Computed values

We ran Stillinger-Weber (force field) on ordered Cd<sub>0.75</sub>Zn<sub>0.25</sub>Se in Amm2 (+1.2% [010]/[100] shear strain) (remark: without LO-TO splitting) and found that its highest phonon wavenumber at q = 0 (without LO–TO splitting) is 303 cm^-1.

We ran HSE06 on VIr2Zn in P4/mmm (-2% biaxial strain in the (001) plane) and found that its minimum optical phonon frequency ω<sub>min</sub> at the Γ point (imaginary modes negative) is 78.76 cm^-1.